First-principles data

| compound | space group | functional | mean distance from Sn to its 8 nearest neighbours [Å] | mean distance from Pb to its 8 nearest neighbours [Å] |
|---|---|---|---|---|
| PbSn3Pd8Ge4 | Cm | LDA | 2.822 | 2.876 |